Computed values

α-cristobalite SiO$_{2}$(101) slab with single (Q3) silanols at a coverage of 4.9 nm⁻², adsorbed product of the step O-Mo(NMe2)3* → O-MoH(NMe2)2* + MeN=CH2 (earlier: Mo(NMe2)4 binds at O-H and loses NMe2 as HNMe2), coverage 0.61 per nm² by r2SCAN on r2SCAN+rVV10 geometries (remark: not fully relaxed in its magnetic state; the product may have lower forms) → E$_{vac}$(with adsorbate) − E$_{vac}$(without adsorbate) -0.84 eV
adsorbed Al(C$_{2}$H$_{5}$)Br on Al-terminated Al$_{3}$Ti(110) by rev-vdW-DF2 (remark: this method missed its lab check) → formation energy w.r.t. Al(s) + HBr(g) + CH$_{4}$(g) + H$_{2}$(g) -1.00 eV
reaction Ti(CH3)(NH3)Cp2* → Ti(CH3)(NH2)Cp2* + H* on N/Ti-terminated TiN(100) by RPBE//rev-vdW-DF2 (remark: this method puts whole depositions too far uphill) → ΔE$_{r}$ (each adsorbed species calculated separately) 0.13 eV
N–O bond cleavage in NO* to form N* and O* on Ni-terminated δ-Ni$_{2}$Si(100) (axis convention b < a < c) by harmonic transition-state theory on RPBE//rev-vdW-DF2 → lg(k$_{fwd}$/s⁻¹) at 200 °C -2.2, lg(k$_{fwd}$/s⁻¹) at 300 °C 0.3, lg(k$_{fwd}$/s⁻¹) at 400 °C 2.0, common logarithm of the rate constant of the back reaction in s⁻¹ per site, at 300 °C and unit coverages -6.7
cubic RuSi in Pm$\bar{3}$m, freestanding NW (wire axis ∥ [100], D = 0.57 nm), 6 atoms per repeat, as Ru3Si3, 300 K, current along the wire by r2SCAN (remark: not checked against measurements) → conductance in the ballistic limit (Fermi energy shifted by -0.2 eV) 2.22 G₀, conductance in the ballistic limit (Fermi energy shifted by -0.1 eV) 2.04 G₀, conductance in the ballistic limit (Fermi energy shifted by +0.1 eV) 2.98 G₀, conductance in the ballistic limit (Fermi energy shifted by +0.2 eV) 3.03 G₀
α-Al$_{2}$O$_{3}$ in R$\bar{3}$c, As replacing Al (As$_{\mathrm{Al}}$), charge +1, spin 1/2, about C3 symmetry, nucleus: Al with 6 O at 1.83 to 1.98 Å, 3.53 Å from the atom with the most spin, mean of 3 alike by HSE06 (remark: this charge is never the stable one) → quadrupole coupling constant C$_{Q}$(²⁷Al) 2.76 MHz, EFG asymmetry parameter η 0.28, Voronoi atomic spin population ρ 0.002 electrons, N$_{d}$↑ − N$_{d}$↓ in the atom's PAW sphere 0.001 electrons
GeS$_{2}$ (amorphous), one Ar atom, at one cell's bottleneck, centred 2.34 Å from the nearest atom of the undisturbed glass, closest contact Ar to S 3.11 Å by r2SCAN on r2SCAN+rVV10 geometries (remark: not checked against measurements; a learned potential made the glass; what the saddle joins is unconfirmed; the barrier is only a lower bound for its path) → activation energy for permeation, from the gas phase to the top of the easiest path through the glass 0.82 eV, E$_{a}$ for diffusion (highest transition state on the easiest route through the glass vs. the most stable site) 0.82 eV
NiAl(110)-supported Mo_3 cluster (bare support), unreacted with the surface by r2SCAN+rVV10 (remark: this method missed its lab check; rests on an intact structure that is metastable against reacting with the surface) → energy of the heaped or upright form less the flat-lying form 1.94 eV
Si on Hf's site in a stack of monoclinic HfO$_{2}$(010) between W(110) electrodes, 2.8 Å from the electrode's outer plane at interface 1, at a site bonded to 5 O, 9.4×10¹³ per cm² by PBEsol (remark: one site in one model; includes another atom's leaving its site) → Bader electrons gained by the electrode from the defect -0.60, Bader partial charge of Si 2.20 e
Mg-for-Ga substitution in a freestanding monolayer of GaS by dielectric-dependent range-separated hybrid r2SCAN (remark: such values missed their lab check) → ε(0/+1) − E$_{v}$ 1.26 eV, E$_{c}$ − ε(0/+1) 3.04 eV, ε(+1/0) vs. vacuum -6.08 eV, ε(−1/0) − E$_{v}$ 1.96 eV, E$_{c}$ − ε(−1/0) 2.34 eV, ε(0/-1) vs. vacuum -5.38 eV
V_O plus 2 N replacing 2 neighboring O, near the a-Al$_{2}$O$_{3}$/a-InGaZnO$_{4}$ heterointerface, 2.4 Å into the amorphous InGaZnO4 from interface 1 by HISS (remark: one site in one model; shallow levels aren't counted; a nearby site is lower; a lower state of another sort isn't counted; the defect moves or rebonds away from this site; includes a wider rearrangement of the stack) → most stable defect charge state with the Fermi energy at the amorphous InGaZnO$_{4}$ valence-band edge 4 e, q at E$_{F}$ = E$_{CBM}$ of amorphous InGaZnO$_{4}$ 0.00 e
N on O's site in amorphous In-Zn oxide (In:Zn = 1:5) by HISS (remark: a learned potential made the glass; not checked against measurements, and a related check on crystals missed; a single hole may be bound too weakly) → standard deviation among sites of the thermodynamic charge transition level (+1/0) 0.37 eV, standard deviation among sites of the thermodynamic charge transition level (0/-1) 0.20 eV, standard deviation σ of the site-resolved (+1/0) charge-state transition levels referenced to the valence-band maximum 0.39 eV, standard deviation σ of the site-resolved (0/-1) charge-state transition levels referenced to the valence-band maximum 0.21 eV